Simulation summary

Compound & Space group & Method & Density of states N(E) averaged over approximately E$_{F}$ ± 0.2 eV [states/eV per atom] \\
\hline
GaRe$_{2}$C & P6$_{3}$/mmc, No. 194 & LDA & 0.819 \\